Computed values

With r²SCAN, we obtain for RbBiO3 [Pn-3] a compression modulus of 66 GPa.
Calculations on ZrPtSi [F-43m] with r²SCAN yield a compression modulus of 166 GPa.